{"compound": "gaseous Te(SiMe3)F⁺", "system": "doublet, cation of: fluoro(trimethylsilyl)tellurium", "method": "ωB97X-D3(BJ)", "zero-point energy [eV]": 3.105}
{"compound": "gaseous InF3(OMe2)⁺", "system": "doublet, in loosely held pieces, cation of: (dimethyl ether)trifluoroindium", "method": "ωB97X-D3(BJ)", "zero-point energy [eV]": 2.263}
{"compound": "gaseous NbOBr3", "system": "name: tribromooxoniobium", "method": "ωB97X-D3(BJ)", "zero-point energy [eV]": 0.169, "lowest harmonic wavenumber [cm-1]": 69, "highest harmonic wavenumber [cm-1]": 1089}
{"compound": "gaseous c-C4H8", "system": "name: cyclobutane", "method": "ωB97X-D3(BJ)", "zero-point energy [eV]": 3.042}
{"compound": "gaseous GaMe3(OMe2)", "system": "name: (dimethyl ether)trimethylgallium", "method": "ωB97X-D3(BJ)", "zero-point energy [eV]": 5.170}
{"compound": "gaseous FeF(CO)2⁺", "system": "quintet, cation of: dicarbonylfluoroiron", "method": "ωB97X-D3(BJ)", "zero-point energy [eV]": 0.453, "lowest harmonic wavenumber [cm-1]": 39, "highest harmonic wavenumber [cm-1]": 2359}
{"compound": "gaseous TiF4(PMe3)⁺", "system": "doublet, in loosely held pieces, cation of: tetrafluoro(trimethylphosphine)titanium", "method": "ωB97X-D3(BJ)", "zero-point energy [eV]": 3.389}
{"compound": "gaseous RhOI2", "system": "name: diiodooxorhodium", "method": "ωB97X-D3(BJ)", "zero-point energy [eV]": 0.116}
{"compound": "gaseous [(MgF2)2]⁺", "system": "doublet, cation of: magnesium difluoride dimer", "method": "ωB97X-D3(BJ)", "zero-point energy [eV]": 0.279, "lowest harmonic wavenumber [cm-1]": 92, "highest harmonic wavenumber [cm-1]": 586}
{"compound": "gaseous Mg(iPr-amd)2⁺", "system": "doublet, cation of: bis(N,N'-diisopropylacetamidinato)magnesium", "method": "ωB97X-D3(BJ)", "zero-point energy [eV]": 13.373}
{"compound": "gaseous In(SiH3)3", "system": "name: tris(silyl)indium", "method": "ωB97X-D3(BJ)", "zero-point energy [eV]": 2.002}
{"compound": "gaseous SiCl2⁻", "system": "doublet, anion of: silicon dichloride", "method": "ωB97X-D3(BJ)", "zero-point energy [eV]": 0.059}
{"compound": "gaseous Ir(SiH3)(CO)4", "system": "name: tetracarbonyl(silyl)iridium", "method": "ωB97X-D3(BJ)", "zero-point energy [eV]": 1.603}
{"compound": "gaseous Ni(CO)2(PF3)⁺", "system": "doublet, cation of: dicarbonyl(trifluorophosphine)nickel", "method": "ωB97X-D3(BJ)", "zero-point energy [eV]": 0.708}
{"compound": "gaseous Mg(OMe)2", "system": "name: dimethoxomagnesium", "method": "ωB97X-D3(BJ)", "zero-point energy [eV]": 2.254}
{"compound": "gaseous MoCl4(OEt)⁺", "system": "singlet, cation of: tetrachloro(ethoxo)molybdenum", "method": "ωB97X-D3(BJ)", "remark": "the ion is at best metastable", "zero-point energy [eV]": 2.108}